Hf₂CN (Pmm2, no. 25), O at the N position (site 3 of 4), 1 out of 8 / vdW-DF2 (remark: doubtful: it includes the strain energy of another functional's geometry) / energy of substitution -1.73 eV